formula; system; method; remark; ¹⁷O NMR quadrupolar coupling parameter C_Q [MHz]
amorphous In-Ga-Zn oxide (In:Ga:Zn = 2:1:3); "O atom (bonded to 1 In and 2 Ga; 3.99 Å from the defect) at an O vacancy holding one H (charge -1; as H on metal; the missing O was bonded to 1 In and 3 Zn; nearest metals In at 1.6 Å, Zn at 2.0 Å, Zn at 2.0 Å, Zn at 2.2 Å and Zn at 3.1 Å)"; LAK on r2SCAN geometries; "such values missed their lab check; a learned potential made the glass; it may ionize in a larger cell; metals trap two of the electrons, and in HSE06 such forms are almost never as stable as charge +1"; 4.53